Q: What does RPBE give for dinickel silicide (space group No. 62) (Co2Si-type, b < a < c, (101)[010] shear, all other stress components relaxed) (remark: not checked against measurements)?
A: The engineering shear strain at peak shear stress is 18.8 %.

Task: estimate the RPBE result for Ti2N (space group P42/mnm) (anti-rutile-type structure, in shear on (010) along [001], other stresses relaxed) (remark: not checked against measurements).
Answer: engineering shear strain at peak shear stress 17.5 %

Task: estimate the GGA-PBEsol result for tantalum disilicide (space group No. 180) (C40 crystal, shear plane (0001), shear direction [01-10], cell otherwise free to relax) (remark: not checked against measurements).
Answer: engineering shear strain at peak shear stress 18.7 %

Q: What does r²SCAN give for copper dialuminide (space group No. 140) (C16 crystal, shear plane (110), shear direction [001], cell otherwise free to relax) (remark: not checked against measurements; the structure may change to another form before the highest stress; in r2SCAN an instability sets in before the peak)?
A: The engineering shear strain at peak shear stress is 35 %.

Task: estimate the r²SCAN result for In (space group I4/mmm) (body-centred tetragonal structure, in shear on (011) along [1-11], other stresses relaxed) (remark: not checked against measurements; in r2SCAN the structure is unstable, or nearly so, even before it's strained; so low a stress is rough, and there may be a later peak; the functionals may not fail in the same way; earlier instabilities weren't tested).
Answer: engineering shear strain at peak shear stress 7.0 %

Task: estimate the GGA-PBEsol result for silicon (space group No. 194) (hexagonal-diamond structure, in shear on (0001) along [1-100], other stresses relaxed) (remark: not checked against measurements).
Answer: engineering shear strain at peak shear stress 24.5 %

Task: estimate the r²SCAN result for strontium fluoride (space group No. 225) (fluorite structure, (001)[100] shear, other stress components relaxed) (remark: not checked against measurements; in r2SCAN an instability sets in before the peak).
Answer: engineering shear strain at peak shear stress 42 %

Task: estimate the GGA-PBEsol result for AuSn (space group P63/mmc) (NiAs-type structure, in shear on (0001) along [2-1-10], other stresses relaxed) (remark: not checked against measurements; in r2SCAN an instability sets in before the peak).
Answer: engineering shear strain at peak shear stress 22.8 %

Q: What does optB88-vdW give for Sb2Te3 (space group R-3m) (tetradymite structure, in shear on (0001) along [1-100], other stresses relaxed) (remark: not checked against measurements)?
A: The engineering shear strain at peak shear stress is 5.2 %.

Task: estimate the rev-vdW-DF2 result for zirconium(IV) sulfide (space group No. 164) (1T polytype, shearing of (0001) planes in the [1-100] direction, other stresses allowed to relax) (remark: not checked against measurements; the indices depend on the axes' setting, which may be turned 180° about c from the usual one).
Answer: engineering shear strain at peak shear stress 8.8 %

Task: estimate the r²SCAN result for In2O3 (space group Ia-3) (bixbyite-type structure, in shear on (011) along [11-1], other stresses relaxed) (remark: not checked against measurements; earlier instabilities weren't tested).
Answer: engineering shear strain at peak shear stress 24.5 %

Task: estimate the RPBE result for cobalt monosilicide (space group No. 198) (B20 structure, shear on the (001) plane in the [010] direction, all other stress components relaxed to zero) (remark: not checked against measurements).
Answer: engineering shear strain at peak shear stress 16.7 %